First-principles data

crystal	case	method	remark	relative energy (on-surface oxygen taken as zero) [eV]
interstitial O in the subsurface of Al-terminated θ-CuAl2(001)	the most weakly bound atom of an adsorbed layer of 9.6 O atoms/nm² (7 per cell), with the others left on the surface, most stable site up to 2.15 Å deep	r2SCAN+rVV10 on rescaled rev-vdW-DF2 geometries	the same calculation in rev-vdW-DF2 missed its lab check on pure metals; the layer reconstructs the surface, and other reconstructions may be lower; a host atom moved far off its site	-0.16